Computed values

Compound; System; Method; Remark; Reaction energy for uptake of the ligand [eV]
(111) surface of SrF₂; reaction SrBr* + F* + HBr(g) → SrBr2* + HF(g) at a top Sr atom (originally bonded to 7 F), 1.29 nm² cell; RPBE//r2SCAN+rVV10; "not checked against measurements; a state may be metastable"; 0.07
β-ZrF₄(100) slab with one ZrF₄ unit added; reaction Zr(OCH3)3* + F* + Si(CH3)3(OCH3)(g) → Zr(OCH3)4* + SiF(CH3)3(g) at the added Zr atom (originally bonded to 6 F), 1.54 nm² cell; r2SCAN+rVV10; not checked against measurements; -0.26
α-AlF₃ (112̄0) surface; reaction Al(py)* + pyridine(g) → Al(py)2* (py = pyridine) at a top Al atom (originally bonded to 5 F), 1.39 nm² cell; r2SCAN+rVV10; "not checked against measurements; a state may be metastable"; -1.59
CrF3(01-12) at its fivefold site; reaction Cr* + F* + H(Me2amd)(g) → Cr(Me2amd)* + HF(g) (Me2amd = N,N'-dimethylacetamidinate) at a top Cr atom (originally bonded to 5 F), 1.27 nm² cell; rev-vdW-DF2//r2SCAN+rVV10; "not checked against measurements; its electronic state is in doubt"; -1.53
NiF2(110); reaction Ni(OCH3)* + F* + Si(CH3)3(OCH3)(g) → Ni(OCH3)2* + SiF(CH3)3(g) at a top Ni atom (originally bonded to 5 F), 1.20 nm² cell; rev-vdW-DF2//r2SCAN+rVV10; not checked against measurements; -0.46
(110) surface of ZnF₂; reaction Zn(CH3COO)* + F* + CH3COOH(g) → Zn(CH3COO)2* + HF(g) at a top Zn atom (originally bonded to 5 F), 1.65 nm² cell; HSE06-D3(BJ)//r2SCAN+rVV10; "not checked against measurements; a state may be metastable"; -0.20
fluorinated monoclinic ZrO2(-111), with 18.0 F per nm²; "reaction Zr(OH)3* + F* + H2O(g) → Zr(OH)4* + HF(g) at a top Zr atom (originally bonded to 6 F; already out on the surface, 6.4 Å from its lattice site), in a rebuilt form of the surface, 1.33 nm² cell"; r2SCAN+rVV10; "not checked against measurements; a state may be metastable; includes a rearrangement of the surface; the surface has many rebuilt forms, and lower ones may exist; the surface is metastable, as it has a lower form"; 0.37
MnCl2(10-14); reaction Mn(NMe3)* + NMe3(g) → Mn(NMe3)2* at a top Mn atom (originally bonded to 5 Cl), 1.58 nm² cell; HSE06-D3(BJ)//r2SCAN+rVV10; "not checked against measurements; a state may be metastable"; -0.33
(101̄0) surface of LaCl₃; reaction La* + N2H4(g) → La(N2H4)* at a top La atom (originally bonded to 8 Cl), 1.96 nm² cell; RPBE//r2SCAN+rVV10; not checked against measurements; -0.64
Ni(111) with an adatom; reaction NiCl2* + TMEDA(g) → NiCl2(TMEDA)* (TMEDA = tetramethylethylenediamine) at the added Ni atom (originally bonded to 3 Ni), 1.30 nm² cell; rev-vdW-DF2//r2SCAN+rVV10; "not checked against measurements; a state may be metastable"; -1.57
HfF₄ in the amorphous phase; reaction Hf(OCH3)2* + F* + CH3OH(g) → Hf(OCH3)3* + HF(g) at a top Hf atom (originally bonded to 6 F), 1.39 nm² cell; RPBE//r2SCAN+rVV10; "not checked against measurements; one site of one small amorphous model"; 0.51
amorphous SiO₂ containing 1.4 free OH per nm²; reaction Si(HCOO)3* + HCOOH(g) → Si(HCOO)4* + H* (on O) at a top Si atom (originally bonded to 4 O), 1.45 nm² cell; rev-vdW-DF2//r2SCAN+rVV10; "not checked against measurements; a state is an ion pair, not a neutral adsorbed molecule; a state may be metastable; another Si also takes a fifth neighbour, which the equation doesn't show; one patch of a glass that a learned potential made; the site is in a strained three-membered ring; the surface is metastable, as it has a lower form"; -0.81
YF3(010); reaction YBr2* + F* + SiBr4(g) → YBr3* + SiFBr3(g) at a top Y atom (originally bonded to 8 F), 1.66 nm² cell; rev-vdW-DF2//r2SCAN+rVV10; not checked against measurements; -0.29
clean CuO(111); reaction CuCl2(PMe3)* + PMe3(g) → CuCl2(PMe3)2* at a top Cu atom (originally bonded to 3 O), 1.39 nm² cell; HSE06-D3(BJ)//r2SCAN+rVV10; "not checked against measurements; a state is an ion pair, not a neutral adsorbed molecule; a state may be metastable; an electron also moves, which the equation doesn't show; r2SCAN+rVV10 distorts this crystal's cell"; -0.61
(100) ScF₃ at the fivefold site; reaction Sc* + THF(g) → Sc(THF)* at a top Sc atom (originally bonded to 5 F), 1.62 nm² cell; ωB97M-V//r2SCAN+rVV10; "not checked against measurements; includes a rearrangement of the surface"; -1.87
(110) surface of CuCl; reaction Cu* + pyridine(g) → Cu(py)* (py = pyridine) at a top Cu atom (originally bonded to 3 Cl), 1.60 nm² cell; HSE06-D3(BJ)//r2SCAN+rVV10; "not checked against measurements; the whole slab distorted, so it may not be the real surface"; -1.24
ZrF₄ in the amorphous phase; reaction ZrH2* + F* + SiH4(g) → ZrH3* + SiH3F(g) at a top Zr atom (originally bonded to 6 F), 1.39 nm² cell; rev-vdW-DF2//r2SCAN+rVV10; "not checked against measurements; one site of one small amorphous model"; 0.71
fluorinated anatase TiO₂(101) with an F coverage of 10.3 nm⁻²; reaction Ti(HCOO)3* + F* + HCOOH(g) → Ti(HCOO)4* + HF(g) at a top Ti atom (originally bonded to 4 O and 2 F), 1.16 nm² cell; RPBE//r2SCAN+rVV10; not checked against measurements; 0.46
sixfold-coordinated site on GaF₃(011̄2); reaction Ga(NMe2)2* + F* + HNMe2(g) → Ga(NMe2)3* + HF(g) at a top Ga atom (originally bonded to 6 F), 2.01 nm² cell; ωB97M-V//r2SCAN+rVV10; "not checked against measurements; a state may be metastable"; 0.08
(0001) surface of LaF₃; reaction La(OiPr)2* + F* + iPrOH(g) → La(OiPr)3* + HF(g) at a top La atom (originally bonded to 9 F), 1.33 nm² cell; HSE06-D3(BJ)//r2SCAN+rVV10; not checked against measurements; 0.34
HfOF₂ in the amorphous phase; reaction Hf(NMe2)3* + F* + HNMe2(g) → Hf(NMe2)4* + HF(g) at a top Hf atom (originally bonded to 6 F), 1.39 nm² cell; r2SCAN+rVV10; "not checked against measurements; one site of one small amorphous model"; 1.59
GaN(0001), with three Cl for every four top Ga atoms; reaction Ga* + Cl* + H(Me2amd)(g) → Ga(Me2amd)* + HCl(g) (Me2amd = N,N'-dimethylacetamidinate) at a top Ga atom (originally bonded to 3 N and 2 Cl), 1.05 nm² cell; HSE06-D3(BJ)//r2SCAN+rVV10; "not checked against measurements; the polar slab has an unscreened field"; 0.15